First-principles data

DFT-r2SCAN run on Al₂LaZn₃ (P6/mmm, hexagonal) finished: density = 5.794 g/cm³, mean distance to the nearest neighbour = 2.722 Å, lattice constant a = 5.574 Å, lattice constant c = 4.143 Å, mean distance from the Al site to its 6 nearest neighbours = 2.623 Å